First-principles data

amorphous InGaZnO4, In atom (bonded to 5 O; 3.86 Å from the defect) at an O vacancy (charge 0; the missing O was bonded to 1 In, 1 Ga and 1 Zn; nearest metals In at 1.6 Å, Ga at 1.7 Å, Zn at 2.2 Å, Zn at 3.0 Å and Ga at 3.6 Å); LAK on r2SCAN geometries (remark: such values missed their lab check, which had only other elements; a learned potential made the glass); C_Q (e²qQ/h) of ¹¹⁵In: 180 MHz
HI(ads) + O(ads) → OH(ads) + I(ads) on Si-terminated tetragonal WSi2(112); r2SCAN+rVV10//rev-vdW-DF2 (remark: the same calculation in rev-vdW-DF2 missed its lab check; the surface itself rearranges); ΔE‡ from the separately adsorbed reactants: 0.01 eV
α-AlF3(01-12) at the pentacoordinated surface site, reaction Al* + 3 F* + 2 SiBr4(g) → Al vacancy + AlFBr2(g) + 2 SiFBr3(g) at a top Al atom (originally bonded to 5 F), periodic surface cell, 1.92 nm² in area; rev-vdW-DF2//r2SCAN+rVV10 (remark: r2SCAN+rVV10 missed its lab check on which materials etch); net reaction energy per atom removed: 4.29 eV
amorphous Ta2O5 with 4.7 OH per nm², MoOF4 adsorbed, 1.27 nm² cell; transition-state theory on r2SCAN+rVV10 (remark: not checked against measurements; includes a surface proton's move; one patch of a glass that a learned potential made; the slab has a lower form); Arrhenius activation energy for molecular desorption (250 °C): 1.70 eV; log10 A (s⁻¹), molecular desorption, 250 °C: 18.3; 150 °C rate constant for desorption as the intact molecule, as log10(k/s⁻¹): -2.0; 250 °C rate constant for desorption as the intact molecule, as log10(k/s⁻¹): 1.9; 350 °C rate constant for desorption as the intact molecule, as log10(k/s⁻¹): 4.5; 450 °C rate constant for desorption as the intact molecule, as log10(k/s⁻¹): 6.4
[Ba(C5H7O2)(H2O)7]+ in water, distorted tricapped trigonal prismatic, singlet, ligand bound by 2 carbonyl O; ligand, in any protonation state: acetylacetonate; ωB97M-V/SMD//B3LYP-D4 with no outer waters; lowest Wiberg bond order from Ba to the ligand's carbonyl O: 0.04; highest Wiberg bond order from Ba to the ligand's carbonyl O: 0.05; smallest Wiberg bond order among the Ba–OH2 bonds: 0.03; maximum Ba–OH₂ Wiberg bond index: 0.04
single substitutional O impurity in the surface plane of Ru(10-10), off-site relaxation of O; BEEF-vdW on rescaled rev-vdW-DF2 geometries (remark: the same calculation in rev-vdW-DF2 missed its lab check on pure metals; metastable, as the impurity lies lower away from the site); formation energy of substitutional O on the Ru site relative to H2O(g) − H2(g) and Ru(s): 0.77 eV; segregation energy ΔE_seg referenced to a like site 4.6 Å beneath the surface (negative values favour this site): -3.03 eV
corundum (Al2O3), Ir substituting for Al, electrically neutral, 1x10^20 defects/cc; PBEsol (partly with r2SCAN force constants) + T-matrix and Boltzmann transport (remark: the same calculation in r2SCAN missed its lab check); 300 K lattice thermal conductivity k⊥c: 24.0 W/m·K; κL ∥ c at 300 K: 24.0 W/m·K
borophosphosilicate glass with three B and two P to 14 Si (modelled as Si28B6P4O75), reaction Si-O + HF → Si-F + H-O of one molecule with one Si-O bond, at one 1.6 Å bond picked for a low transition state, with the attacked Si bonded to 4 O, and the leaving O to 2 Si at an angle of 138° to the bond; transition-state theory on r2SCAN+rVV10 (remark: not checked against measurements; the glass is a bond-switching model; the highest of 2 saddles; no tunnelling or back reaction); log10 of the attempt frequency in s⁻¹ at 25 °C, including the zero-point energy factor: 14.4; common logarithm of the rate constant in s⁻¹ at T = 400 °C, given a molecule neighboring the bond: 6.9; log10 per-bond rate (s⁻¹, equilibrated with 1 bar of gas, 400 °C): 2.0; log10 of the attempt frequency in s⁻¹ at 400 °C, including the zero-point energy factor: 13.5; common logarithm of the rate constant in s⁻¹ at T = 900 °C, given a molecule neighboring the bond: 9.4; log10 per-bond rate (s⁻¹, equilibrated with 1 bar of gas, 900 °C): 3.5